Computed values

1. cubic Y2O3 (Ia-3, #206), germanium substitutional on yttrium next to a germanium substitutional on yttrium, charge +1, spin 1/2, on the Y site with 6 O at a mean 2.28 Å and the Y site with 6 O at a mean 2.28 Å, about C1 symmetry, nucleus: Y with 6 O at 2.22 to 2.48 Å, 3.69 Å from the atom with the most spin: r2SCAN on HSE06 geometries (remark: this charge is never the stable one; the isotropic part lacks core polarization) isotropic ⁸⁹Y hyperfine coupling a -8.00 MHz, axial ⁸⁹Y hyperfine coupling b (A∥ = a + 2b) -0.79 MHz
2. corundum (Al2O3), yttrium substitutional on aluminum next to an yttrium substitutional on aluminum, charge +2, spin 1, about C1 symmetry, nucleus: Y with 8 O at 2.07 to 2.99 Å, part of the defect, 4.27 Å from the atom with the most spin: r2SCAN on HSE06 geometries (remark: the isotropic part lacks core polarization) isotropic ⁸⁹Y hyperfine coupling a -10.1 MHz, axial ⁸⁹Y hyperfine coupling b (A∥ = a + 2b) -2.22 MHz